Calculated properties

TiAlCsO4 [F-43m] by r²SCANh -> formation energy from the elements -3.1 eV atom⁻¹
SrSb2O4 [C2] by r²SCAN+rVV10 -> formation energy from the elements -1.9 eV atom⁻¹
spinel Cr2HgO4 by r²SCAN+rVV10 (remark: the magnetic order is undecided) -> net magnetization 0.9 μ_B/atom
Na2MnO2 [Immm] by DFT-r2SCAN -> volume per atom 13 Å³/atom
K2MnF4 [I4/mmm] by DFT-HSE06 -> theoretical bandgap 4.8 eV
Na4SnSe4 [P-421c] by r²SCAN+rVV10 -> volume per atom 26 Å³/atom
AuLuO2 [R-3m] by DFT-PBE -> formation energy from the elements -2.2 eV atom⁻¹
KMnCl4 [R-3] by DFT-r2SCAN -> volume per atom 27 Å³/atom
TaNaS2 [P6_3/mmc] by DFT-r2SCAN -> volume per atom 18 Å³/atom
Sc2CuKS4 [Cmcm] by r²SCAN+rVV10 -> first-stage gravimetric sulfur release capacity 5.0 %
Ga2RhMg [Fm-3m] by DFT-PBE -> formation energy from the elements -0.3 eV atom⁻¹
cubic RbBH4 [F-43m] by DFT-PBE -> volume per atom 15 Å³/atom